Within RPBE ΔSCF on r2SCAN+rVV10 geometries, an O atom (in CO; bonded to C, and to Mo of the surface) of reacted COS (split into CO (on Mo) and S (on Mo)) on bare Mo(110) slab (areal coverage of 0.89 per square nanometer) (remark: not checked against measurements; other products may be lower) is found to have a core-level O 1s binding-energy shift (relative to O bonded to C in gaseous COS, after adding the adsorbate-free surface's work function) of -4.86 eV.
Within LAK ΔSCF on r2SCAN geometries, an O atom (neighbours In at 2.08 Å (which has 5 O), In at 2.12 Å (4 O), In at 2.38 Å (4 O); H at 2.25 Å; 2.16 Å from the defect) at an O vacancy holding one H (charge -1; as H on metal; the missing O was bonded to 3 In and 1 Ga; nearest metals In at 1.6 Å, In at 1.8 Å, In at 2.2 Å, Zn at 3.5 Å and Ga at 3.6 Å) in InGaZnO₄ in the amorphous phase (remark: not checked against measurements; a learned potential made the glass; metals trap two of the electrons, and in HSE06 such forms are almost never as stable as charge +1; without the cell's charged background, about 0.2 eV higher per unit of positive charge) is found to have a core-level O 1s binding-energy shift (relative to its element's mean in the defect-free film) of -1.27 eV.
Within r2SCAN ΔSCF, an O atom (neighbours Ga at 1.85 Å (which has 4 O), Ga at 1.91 Å (5 O), In at 2.27 Å (6 O)) in amorphous In-Ga-Zn-O (In:Ga:Zn = 2:2:1) (defect-free quenched configuration #5) (remark: not checked against measurements; a learned potential made the glass) is found to have a core-level O 1s binding-energy shift (relative to its element's mean in the defect-free film) of 0.40 eV.
Si on Hf's site in monoclinic HfO2 (P21/c) (charge 0, atom: O with 1 Si at 1.64 Å and 2 Hf at 2.07 to 2.17 Å, 1.6 Å from the defect) was studied in HSE06 ΔSCF on r2SCAN geometries (remark: such values missed their lab check), where its core-level O 1s binding-energy shift (relative to the same site in the perfect crystal) equals 1.07 eV and its core-level O 1s binding-energy shift (relative to the mean over O's sites in the perfect crystal) equals 0.81 eV.
Within r2SCAN ΔSCF on r2SCAN+rVV10 geometries, an O atom (in C6H20HfN3O3Zr; bonded to Hf and Zr) of the adsorbed product of the step Hf-O-H* + Zr(NMe2)4 → Hf-O-Zr(NMe2)3* + HNMe2 (earlier: HfCl4 binds at O-H and loses Cl as HCl, then H2O replaces the grafted group's Cl with OH, releasing HCl (three times)) on (101)-oriented α-cristobalite SiO₂ with a single-silanol surface concentration of 4.9 × 10¹⁴ cm⁻² (areal coverage of 0.61 per square nanometer) (remark: not checked against measurements; the product may have lower forms) is found to have a core-level O 1s binding-energy shift (relative to O bonded to 2 H in gaseous H2O) of -4.42 eV, an initial-state part of the O 1s shift (relative to O bonded to 2 H in gaseous H2O) of -0.65 eV and a final-state (screening) part of the O 1s shift (relative to O bonded to 2 H in gaseous H2O) of -3.77 eV.
An O atom (bonded to 2 Si at 1.60 to 1.62 Å with an angle of 149°; 4.3 Å from the defect's centre; 4.2 Å into the amorphous SiO2 from the interface) at interstitial H (charge -1; 5.3 Å into the amorphous SiO2 from the interface) in a stack of SiO2 on Si(001) under 1.5% biaxial tension was studied in PBEsol ΔSCF on HSE06 geometries (remark: atoms' shifts narrowly missed their lab check; one small model of the interface), where its core-level O 1s binding-energy shift (relative to the same atom without the defect) equals -0.49 eV, its initial-state part of the O 1s shift (relative to the same atom without the defect) equals -0.50 eV and its final-state (screening) part of the O 1s shift (relative to the same atom without the defect) equals 0.01 eV.
An O atom (bonded to 3 Al at 1.78 to 1.83 Å; 5.3 Å into the amorphous Al2O3 from the interface) in a stack of all-amorphous Al₂O₃-on-InGaZnO₄ stack was studied in PBEsol ΔSCF on HSE06 geometries (remark: atoms' shifts narrowly missed their lab check; one small model of the interface; the band offset between the layers probably has the wrong sign), where its core-level O 1s binding-energy shift (relative to the mean line inside the amorphous InGaZnO4) equals 0.59 eV, its initial-state part of the O 1s shift (relative to the mean line inside the amorphous InGaZnO4) equals -0.85 eV and its final-state (screening) part of the O 1s shift (relative to the mean line inside the amorphous InGaZnO4) equals 1.44 eV.
An O atom (bonded to 2 Si at 1.68 to 1.70 Å and 1 Hf at 2.38 Å; 1.6 Å into the amorphous SiO2 from the SiO2/HfO2 interface nearest the channel's lower face) in a stack of HfO2/SiO2 on Si(001) (model 2) was studied in HSE06 ΔSCF (remark: atoms' shifts narrowly missed their lab check; one small model of the interface), where its core-level O 1s binding-energy shift (relative to the mean line inside the amorphous SiO2 on the channel's upper face) equals 0.61 eV.